Simulation summary

binary-encounter-Bethe (BEB) theory on G0W0 levels//ωB97X-D3(BJ) run on gaseous Mo(NtBu)2Me2, name: bis(tert-butylimido)dimethylmolybdenum (remark: not checked against measurements) finished: total electron-impact ionization cross section at 70 eV = 40.8 Å², total electron-impact ionization cross section at 100 eV = 39.4 Å², total electron-impact ionization cross section at 200 eV = 31.0 Å², total electron-impact ionization cross section at 500 eV = 18.1 Å², total electron-impact ionization cross section at 1000 eV = 10.9 Å²
binary-encounter-Bethe (BEB) theory on G0W0 levels//ωB97X-D3(BJ) run on gaseous AuMe(CO), name: carbonyl(methyl)gold (remark: not checked against measurements) finished: total electron-impact ionization cross section at 70 eV = 12.7 Å², total electron-impact ionization cross section at 100 eV = 12.6 Å², total electron-impact ionization cross section at 200 eV = 10.3 Å², total electron-impact ionization cross section at 500 eV = 6.24 Å², total electron-impact ionization cross section at 1000 eV = 3.83 Å²
binary-encounter-Bethe (BEB) theory on Hartree-Fock orbitals with an ωB97M-V threshold run on gaseous Nb(O)Et3, name: triethyloxoniobium (remark: not checked against measurements) finished: total electron-impact ionization cross section at 70 eV = 22.7 Å², total electron-impact ionization cross section at 100 eV = 22.2 Å², total electron-impact ionization cross section at 200 eV = 17.7 Å², total electron-impact ionization cross section at 500 eV = 10.4 Å², total electron-impact ionization cross section at 1000 eV = 6.33 Å²
binary-encounter-Bethe (BEB) theory on G0W0 levels//ωB97X-D3(BJ) run on gaseous GeMeI3, name: triiodo(methyl)germane (remark: not checked against measurements) finished: total electron-impact ionization cross section at 70 eV = 22.8 Å², total electron-impact ionization cross section at 100 eV = 20.8 Å², total electron-impact ionization cross section at 200 eV = 15.1 Å², total electron-impact ionization cross section at 500 eV = 8.25 Å², total electron-impact ionization cross section at 1000 eV = 4.86 Å²
binary-encounter-Bethe (BEB) theory on G0W0 levels//ωB97X-D3(BJ) run on gaseous SiH(NHMe), name: hydrido(methylamido)silicon (remark: not checked against measurements) finished: total electron-impact ionization cross section at 70 eV = 9.77 Å², total electron-impact ionization cross section at 100 eV = 9.24 Å², total electron-impact ionization cross section at 200 eV = 7.06 Å², total electron-impact ionization cross section at 500 eV = 4.02 Å², total electron-impact ionization cross section at 1000 eV = 2.41 Å²
binary-encounter-Bethe (BEB) theory on G0W0 levels//ωB97X-D3(BJ) run on gaseous In(SiH3)3, name: tris(silyl)indium (remark: not checked against measurements) finished: total electron-impact ionization cross section at 70 eV = 19.0 Å², total electron-impact ionization cross section at 100 eV = 17.6 Å², total electron-impact ionization cross section at 200 eV = 13.2 Å², total electron-impact ionization cross section at 500 eV = 7.50 Å², total electron-impact ionization cross section at 1000 eV = 4.51 Å²
binary-encounter-Bethe (BEB) theory on G0W0 levels//ωB97X-D3(BJ) run on gaseous RuH2(PF3)3, name: dihydridotris(trifluorophosphine)ruthenium (remark: not checked against measurements) finished: total electron-impact ionization cross section at 70 eV = 23.2 Å², total electron-impact ionization cross section at 100 eV = 24.2 Å², total electron-impact ionization cross section at 200 eV = 21.4 Å², total electron-impact ionization cross section at 500 eV = 13.8 Å², total electron-impact ionization cross section at 1000 eV = 8.66 Å²
binary-encounter-Bethe (BEB) theory on G0W0 levels//ωB97X-D3(BJ) run on gaseous NbOBr2, name: dibromooxoniobium (remark: not checked against measurements) finished: total electron-impact ionization cross section at 70 eV = 14.2 Å², total electron-impact ionization cross section at 100 eV = 13.6 Å², total electron-impact ionization cross section at 200 eV = 10.6 Å², total electron-impact ionization cross section at 500 eV = 6.15 Å², total electron-impact ionization cross section at 1000 eV = 3.71 Å²
binary-encounter-Bethe (BEB) theory on G0W0 levels//ωB97X-D3(BJ) run on gaseous SnMe3(SMe), name: (methanethiolato)trimethyltin (remark: not checked against measurements) finished: total electron-impact ionization cross section at 70 eV = 21.5 Å², total electron-impact ionization cross section at 100 eV = 20.3 Å², total electron-impact ionization cross section at 200 eV = 15.4 Å², total electron-impact ionization cross section at 500 eV = 8.71 Å², total electron-impact ionization cross section at 1000 eV = 5.20 Å²
binary-encounter-Bethe (BEB) theory on G0W0 levels//ωB97X-D3(BJ) run on gaseous MoOF3, name: trifluorooxomolybdenum (remark: not checked against measurements) finished: total electron-impact ionization cross section at 70 eV = 8.54 Å², total electron-impact ionization cross section at 100 eV = 9.10 Å², total electron-impact ionization cross section at 200 eV = 8.27 Å², total electron-impact ionization cross section at 500 eV = 5.43 Å², total electron-impact ionization cross section at 1000 eV = 3.45 Å²
binary-encounter-Bethe (BEB) theory on Hartree-Fock orbitals with an ωB97M-V threshold run on gaseous BCl2(NiPr2), name: dichloro(diisopropylamino)borane (remark: not checked against measurements) finished: total electron-impact ionization cross section at 70 eV = 24.8 Å², total electron-impact ionization cross section at 100 eV = 24.2 Å², total electron-impact ionization cross section at 200 eV = 19.2 Å², total electron-impact ionization cross section at 500 eV = 11.2 Å², total electron-impact ionization cross section at 1000 eV = 6.80 Å²
binary-encounter-Bethe (BEB) theory on G0W0 levels//ωB97X-D3(BJ) run on gaseous S(NMe2)2, name: bis(dimethylamido)sulfur (remark: not checked against measurements) finished: total electron-impact ionization cross section at 70 eV = 21.1 Å², total electron-impact ionization cross section at 100 eV = 20.4 Å², total electron-impact ionization cross section at 200 eV = 16.0 Å², total electron-impact ionization cross section at 500 eV = 9.28 Å², total electron-impact ionization cross section at 1000 eV = 5.60 Å²
binary-encounter-Bethe (BEB) theory on G0W0 levels//ωB97X-D3(BJ) run on gaseous GaMe3(AsH3), name: (arsine)trimethylgallium (remark: not checked against measurements) finished: total electron-impact ionization cross section at 70 eV = 18.9 Å², total electron-impact ionization cross section at 100 eV = 18.0 Å², total electron-impact ionization cross section at 200 eV = 14.1 Å², total electron-impact ionization cross section at 500 eV = 8.31 Å², total electron-impact ionization cross section at 1000 eV = 5.10 Å²
binary-encounter-Bethe (BEB) theory on G0W0 levels//ωB97X-D3(BJ) run on gaseous SeH(OSiMe3), name: hydrido(trimethylsiloxo)selenium (remark: not checked against measurements) finished: total electron-impact ionization cross section at 70 eV = 19.1 Å², total electron-impact ionization cross section at 100 eV = 18.4 Å², total electron-impact ionization cross section at 200 eV = 14.3 Å², total electron-impact ionization cross section at 500 eV = 8.23 Å², total electron-impact ionization cross section at 1000 eV = 4.95 Å²
binary-encounter-Bethe (BEB) theory on G0W0 levels//ωB97X-D3(BJ) run on gaseous Htriaz, name: 1,3-diisopropyltriazene (remark: not checked against measurements) finished: total electron-impact ionization cross section at 70 eV = 23.9 Å², total electron-impact ionization cross section at 100 eV = 23.4 Å², total electron-impact ionization cross section at 200 eV = 18.7 Å², total electron-impact ionization cross section at 500 eV = 11.0 Å², total electron-impact ionization cross section at 1000 eV = 6.65 Å²
binary-encounter-Bethe (BEB) theory on G0W0 levels//ωB97X-D3(BJ) run on gaseous B(CO), name: carbonylboron (remark: not checked against measurements) finished: total electron-impact ionization cross section at 70 eV = 4.97 Å², total electron-impact ionization cross section at 100 eV = 4.92 Å², total electron-impact ionization cross section at 200 eV = 4.02 Å², total electron-impact ionization cross section at 500 eV = 2.42 Å², total electron-impact ionization cross section at 1000 eV = 1.49 Å²
binary-encounter-Bethe (BEB) theory on G0W0 levels//ωB97X-D3(BJ) run on gaseous MoMeCl, name: chloro(methyl)molybdenum (remark: not checked against measurements) finished: total electron-impact ionization cross section at 70 eV = 13.4 Å², total electron-impact ionization cross section at 100 eV = 12.8 Å², total electron-impact ionization cross section at 200 eV = 9.88 Å², total electron-impact ionization cross section at 500 eV = 5.69 Å², total electron-impact ionization cross section at 1000 eV = 3.42 Å²
binary-encounter-Bethe (BEB) theory on G0W0 levels//ωB97X-D3(BJ) run on gaseous In(NCO)2, name: bis(isocyanato)indium (remark: not checked against measurements) finished: total electron-impact ionization cross section at 70 eV = 13.1 Å², total electron-impact ionization cross section at 100 eV = 13.4 Å², total electron-impact ionization cross section at 200 eV = 11.4 Å², total electron-impact ionization cross section at 500 eV = 7.18 Å², total electron-impact ionization cross section at 1000 eV = 4.48 Å²
binary-encounter-Bethe (BEB) theory on G0W0 levels//ωB97X-D3(BJ) run on gaseous SiCl3(dmae), name: trichloro(2-dimethylaminoethoxy)silane (remark: not checked against measurements) finished: total electron-impact ionization cross section at 70 eV = 28.0 Å², total electron-impact ionization cross section at 100 eV = 27.2 Å², total electron-impact ionization cross section at 200 eV = 21.5 Å², total electron-impact ionization cross section at 500 eV = 12.5 Å², total electron-impact ionization cross section at 1000 eV = 7.56 Å²
binary-encounter-Bethe (BEB) theory on G0W0 levels//ωB97X-D3(BJ) run on gaseous SiMe2Cl, name: chlorodimethylsilicon (remark: not checked against measurements) finished: total electron-impact ionization cross section at 70 eV = 13.4 Å², total electron-impact ionization cross section at 100 eV = 12.7 Å², total electron-impact ionization cross section at 200 eV = 9.69 Å², total electron-impact ionization cross section at 500 eV = 5.50 Å², total electron-impact ionization cross section at 1000 eV = 3.29 Å²
binary-encounter-Bethe (BEB) theory on G0W0 levels//ωB97X-D3(BJ) run on gaseous TiPh(OMe)3, name: trimethoxo(phenyl)titanium (remark: not checked against measurements) finished: total electron-impact ionization cross section at 70 eV = 33.3 Å², total electron-impact ionization cross section at 100 eV = 32.6 Å², total electron-impact ionization cross section at 200 eV = 26.3 Å², total electron-impact ionization cross section at 500 eV = 15.6 Å², total electron-impact ionization cross section at 1000 eV = 9.51 Å²
binary-encounter-Bethe (BEB) theory on G0W0 levels//ωB97X-D3(BJ) run on gaseous RuHF, name: fluorohydridoruthenium (remark: not checked against measurements; a ground state's spin is unsure) finished: total electron-impact ionization cross section at 70 eV = 7.14 Å², total electron-impact ionization cross section at 100 eV = 7.19 Å², total electron-impact ionization cross section at 200 eV = 6.10 Å², total electron-impact ionization cross section at 500 eV = 3.81 Å², total electron-impact ionization cross section at 1000 eV = 2.37 Å²
binary-encounter-Bethe (BEB) theory on G0W0 levels//ωB97X-D3(BJ) run on gaseous Ru(C4H6)(CO)2, name: (butadiene)dicarbonylruthenium (remark: not checked against measurements) finished: total electron-impact ionization cross section at 70 eV = 23.1 Å², total electron-impact ionization cross section at 100 eV = 22.7 Å², total electron-impact ionization cross section at 200 eV = 18.4 Å², total electron-impact ionization cross section at 500 eV = 11.0 Å², total electron-impact ionization cross section at 1000 eV = 6.75 Å²
binary-encounter-Bethe (BEB) theory on G0W0 levels//ωB97X-D3(BJ) run on gaseous WOCl3, name: trichlorooxotungsten (remark: not checked against measurements) finished: total electron-impact ionization cross section at 70 eV = 15.8 Å², total electron-impact ionization cross section at 100 eV = 15.4 Å², total electron-impact ionization cross section at 200 eV = 12.2 Å², total electron-impact ionization cross section at 500 eV = 7.18 Å², total electron-impact ionization cross section at 1000 eV = 4.35 Å²
binary-encounter-Bethe (BEB) theory on G0W0 levels//ωB97X-D3(BJ) run on gaseous SnF2(NH2), name: amidodifluorotin (remark: not checked against measurements) finished: total electron-impact ionization cross section at 70 eV = 8.37 Å², total electron-impact ionization cross section at 100 eV = 8.49 Å², total electron-impact ionization cross section at 200 eV = 7.19 Å², total electron-impact ionization cross section at 500 eV = 4.47 Å², total electron-impact ionization cross section at 1000 eV = 2.77 Å²